DFT results

Mg3Nb2O8 in C2/m; r2SCAN; mean atomic volume 11.7 Å3/atom